compound	space group	case	theory	remark	work function [eV]	lab value
Te-I (0001) surface	-	film thickness 13.9 Å	DFT-PBE	-	4.5	Te (P3121): work function 4.7 eV (contact potential)
BiSbTe3	-	neutral Sb vacancy in a sheet, 20-atom cell	DFT-PBEsol	doubtful: the cell, or its vacuum, may be too small for this result	5.1	-
orthorhombic TiVWN3 (010) surface	Amm2	film thickness 5.7 Å	DFT-PBE	-	4.1	-
TiTaGeSi3	C2	(100) surface, 4.2 Å film	AM05	-	4.2	-
orthorhombic CoNiGeSi (010) surface	Pmc21	film thickness 5.8 Å	DFT-PBEsol	-	4.4	-
rhombohedral CuAlAsI	R3m	isolated sheet, 1L	PBE+D4	doubtful	4.1	-
hexagonal NbReSi (10-10) surface	P-62m	film thickness 11.8 Å	DFT-PBEsol	-	4.6	-
tetragonal CoNiSi4 (101) surface	P4/mmm	film thickness 6.2 Å	DFT-PBE	-	4.9	-